DFT results

DD-r2SCAN gives La_Hf-Cu_i in monoclinic hafnium oxide in No. 14 (M_tot = 0 μ_B at q = 0, M_tot = 1 μ_B at q = -1, metastable state at q = 0) (remark: one charge is never the lowest (negative U); the host also self-traps holes; such values missed their lab check) a vertical emission energy if radiative (hole capture at charge -1) of 4.34 eV.

hybrid DFT (HSE06) predicts that Zn_Ga-V_Ga in wurtzite gallium nitride (M_tot = 1 μ_B at q = +1, M_tot = 0 μ_B at q = 0) (remark: the same atoms are lower as another defect; such energies were too low in their lab check) has a vertical emission energy if radiative (electron capture at charge +1) of 1.43 eV, a vertical photoionization energy (electron release from charge 0) of 2.65 eV, a vertical emission energy if radiative (hole capture at charge 0) of 0.56 eV and a vertical photoionization energy (hole release from charge +1) of 1.78 eV.